Simulation summary

Crystal  Symmetry  System  experimental value  Functional  Result
HfTa2C2  Immm  -  -  DFT (PBEsol)  theoretical density 13.93 g/cm^3; decomposition energy (negative if stable) 55 meV atom⁻¹; DOS at the Fermi level 0.29 per eV per atom
Ti6C5  C2/m  -  -  DFT (r2SCAN)  theoretical density 4.72 g/cm^3; decomposition energy (negative if stable) -23 meV atom⁻¹; cohesive energy of the solid 7.00 eV atom⁻¹; DOS at the Fermi level 0.27 per eV per atom
TiNi4P2  P42/mnm  -  -  DFT (r2SCAN)  theoretical density 7.09 g/cm^3; decomposition energy (negative if stable) 15 meV atom⁻¹; cohesive energy of the solid 5.02 eV atom⁻¹; DOS at the Fermi level 0.73 per eV per atom
Rb2KGdI6  C2  -  -  r2SCAN+rVV10  theoretical density 3.83 g/cm^3; decomposition energy (negative if stable) 55 meV atom⁻¹; cohesive energy of the solid 3.18 eV atom⁻¹
Sc6Mg2O  P-3m1  -  -  DFT (r2SCAN)  theoretical density 2.93 g/cm^3; decomposition energy (negative if stable) 36 meV atom⁻¹; cohesive energy of the solid 4.09 eV atom⁻¹; DOS at the Fermi level 0.84 per eV per atom
FeV2Se5  Cmcm  -  -  r2SCAN+rVV10  theoretical density 5.45 g/cm^3; decomposition energy (negative if stable) 59 meV atom⁻¹; cohesive energy of the solid 4.24 eV atom⁻¹; DOS at the Fermi level 0.39 per eV per atom
beta-Ca  -  -  density = 1.483 g/cm³ (bcc, 773 K, X-ray); Ca (fcc, Fm-3m): cohesive energy = 1.84 eV per atom (0 K)  r2SCAN+rVV10  theoretical density 1.55 g/cm^3; decomposition energy (negative if stable) 16 meV atom⁻¹; cohesive energy of the solid 2.20 eV atom⁻¹; DOS at the Fermi level 1.53 per eV per atom
Y2Bi  I4/mmm  -  -  DFT (r2SCAN)  theoretical density 7.19 g/cm^3; decomposition energy (negative if stable) 30 meV atom⁻¹; cohesive energy of the solid 4.25 eV atom⁻¹; DOS at the Fermi level 0.79 per eV per atom
Cr5Si3  I4/mcm  -  density = 5.9 g/cm³ (X-ray)  DFT (r2SCAN)  theoretical density 5.86 g/cm^3; decomposition energy (negative if stable) 26 meV atom⁻¹; cohesive energy of the solid 4.12 eV atom⁻¹; DOS at the Fermi level 0.53 per eV per atom
MgV4O10  P-1  -  -  r2SCAN+U  theoretical density 3.52 g/cm^3; decomposition energy (negative if stable) 50 meV atom⁻¹
orthorhombic MgSiN2  Pna21  -  density = 3140 kg/m³ (ceramic, 300 K)  DFT (r2SCAN)  theoretical density 3.15 g/cm^3; decomposition energy (negative if stable) -183 meV atom⁻¹; cohesive energy of the solid 5.36 eV atom⁻¹
ZrTi2O6  P1  -  ZrTi2O6 (srilankite, Pbcn): density = 4.77 g/cm³  DFT (r2SCAN)  theoretical density 4.79 g/cm^3; decomposition energy (negative if stable) 32 meV atom⁻¹; cohesive energy of the solid 7.00 eV atom⁻¹
Sc6Cu5Ge  Immm  -  -  DFT (r2SCAN)  theoretical density 5.30 g/cm^3; decomposition energy (negative if stable) 37 meV atom⁻¹; cohesive energy of the solid 4.33 eV atom⁻¹; DOS at the Fermi level 0.62 per eV per atom
V3Cr3Si2  R32  -  -  DFT (r2SCAN)  theoretical density 6.35 g/cm^3; decomposition energy (negative if stable) 5 meV atom⁻¹; cohesive energy of the solid 4.62 eV atom⁻¹; DOS at the Fermi level 0.43 per eV per atom
Ta2W5  R-3m  -  -  DFT (r2SCAN)  theoretical density 18.53 g/cm^3; decomposition energy (negative if stable) 3 meV atom⁻¹; cohesive energy of the solid 8.07 eV atom⁻¹; DOS at the Fermi level 0.35 per eV per atom
In2MoO6  P42/mnm  -  -  r2SCAN+rVV10  theoretical density 6.37 g/cm^3; decomposition energy (negative if stable) 45 meV atom⁻¹; cohesive energy of the solid 5.08 eV atom⁻¹
Cu3Au-type PtCu3  -  -  -  DFT (r2SCAN)  theoretical density 12.83 g/cm^3; decomposition energy (negative if stable) -21 meV atom⁻¹; cohesive energy of the solid 4.49 eV atom⁻¹; DOS at the Fermi level 0.39 per eV per atom
VSbO5  C2/c  -  -  r2SCAN+U  theoretical density 4.16 g/cm^3; decomposition energy (negative if stable) -34 meV atom⁻¹
LuScTa2O8  P2  -  -  DFT (r2SCAN)  theoretical density 8.16 g/cm^3; decomposition energy (negative if stable) 9 meV atom⁻¹; cohesive energy of the solid 7.41 eV atom⁻¹
Hf4TiN5  R-3m  -  -  DFT (r2SCAN)  theoretical density 12.33 g/cm^3; decomposition energy (negative if stable) 44 meV atom⁻¹; cohesive energy of the solid 7.29 eV atom⁻¹; DOS at the Fermi level 0.33 per eV per atom
Hf2Mn  Fd-3m  no spin  -  DFT (r2SCAN)  theoretical density 12.83 g/cm^3; cohesive energy of the solid 5.25 eV atom⁻¹; DOS at the Fermi level 0.49 per eV per atom
ErMoO4Cl  C2/m  -  -  DFT (r2SCAN)  theoretical density 5.12 g/cm^3; decomposition energy (negative if stable) -27 meV atom⁻¹
WNiB2  Pnma  -  -  DFT (r2SCAN)  theoretical density 12.07 g/cm^3; decomposition energy (negative if stable) 32 meV atom⁻¹; cohesive energy of the solid 6.59 eV atom⁻¹; DOS at the Fermi level 0.22 per eV per atom
Ac5SiSe4  I4/m  -  -  r2SCAN+rVV10  theoretical density 7.69 g/cm^3; decomposition energy (negative if stable) 0 meV atom⁻¹; cohesive energy of the solid 5.43 eV atom⁻¹; DOS at the Fermi level 0.42 per eV per atom
Ti2AlC MAX phase  P63/mmc  -  density = 4.1 g/cm³ (211 MAX phase)  DFT (r2SCAN)  theoretical density 4.03 g/cm^3; cohesive energy of the solid 5.94 eV atom⁻¹; DOS at the Fermi level 0.312 per eV per atom
PbThN  P4/nmm  -  -  hybrid DFT (HSE06)  theoretical density 10.58 g/cm^3; decomposition energy (negative if stable) -47 meV atom⁻¹
Ta16C8SbAs7  P-6m2  -  -  DFT (r2SCAN)  theoretical density 13.11 g/cm^3; decomposition energy (negative if stable) 42 meV atom⁻¹; cohesive energy of the solid 7.20 eV atom⁻¹; DOS at the Fermi level 0.30 per eV per atom
Ag2Ga2TeS3  C2  -  -  r2SCAN+rVV10  theoretical density 5.19 g/cm^3; decomposition energy (negative if stable) 24 meV atom⁻¹; cohesive energy of the solid 3.54 eV atom⁻¹
Mg7SiN6  Ibam  -  -  DFT (r2SCAN)  theoretical density 2.96 g/cm^3; decomposition energy (negative if stable) 83 meV atom⁻¹; cohesive energy of the solid 4.21 eV atom⁻¹
GdCu6O8Cl  Fm-3m  -  -  r2SCAN+U  theoretical density 5.91 g/cm^3; decomposition energy (negative if stable) 3 meV atom⁻¹; DOS at the Fermi level 0.19 per eV per atom
LaCoO3  P-1  -  LaCoO3 (R-3c): density = 7280 kg/m³ (298 K, theoretical density from lattice constants)  DFT (r2SCAN)  theoretical density 7.18 g/cm^3; cohesive energy of the solid 5.99 eV atom⁻¹
α-K2ZnBr4  -  -  -  DFT (r2SCAN)  theoretical density 3.27 g/cm^3; decomposition energy (negative if stable) -22 meV atom⁻¹; cohesive energy of the solid 2.83 eV atom⁻¹